## Cu2GaBSe2S2 (space group Ama2)
DFT (r2SCAN) results
energy relative to the composition-weighted average of Cu2GaBSe4 and Cu2GaBS4 in their Ama2 forms: 7.81 meV atom⁻¹